Simulation summary

| compound | space group | theory | result |
|---|---|---|---|
| Sn₃Ga₄MgBa₂ | P4̄m2, tetragonal | r²SCAN | Fermi-level DOS projected onto Ba 5d orbitals (per eV per Ba atom) 0.30; Fermi-level DOS projected onto Ga 4s orbitals (per eV per Ga atom) 0.097; Fermi-level DOS projected onto Ga 4p orbitals (per eV per Ga atom) 0.33; Fermi-level DOS projected onto Sn 5s orbitals (per eV per Sn atom) 0.073; Fermi-level DOS projected onto Sn 5p orbitals (per eV per Sn atom) 0.20 |
| Ni₂Zr | Fd3̄m, cubic | r²SCAN | Fermi-level DOS projected onto Zr 4d orbitals (per eV per Zr atom) 1.11; Fermi-level DOS projected onto Ni 3d orbitals (per eV per Ni atom) 0.66 |
| Tc₂NiKO₈ | C2/m, monoclinic | r2SCAN+U | Fermi-level DOS projected onto Ni 3d orbitals (per eV per Ni atom) 0.33; Fermi-level DOS projected onto Tc 4d orbitals (per eV per Tc atom) 0.74; Fermi-level DOS projected onto O 2p orbitals (per eV per O atom) 0.17 |
| Sr5Ge3F | I4/mcm | r²SCAN | Fermi-level DOS projected onto Sr 4d orbitals (per eV per Sr atom) 0.29; Fermi-level DOS projected onto Ge 4s orbitals (per eV per Ge atom) 0.002; Fermi-level DOS projected onto Ge 4p orbitals (per eV per Ge atom) 0.79; Fermi-level DOS projected onto F 2p orbitals (per eV per F atom) 0.008 |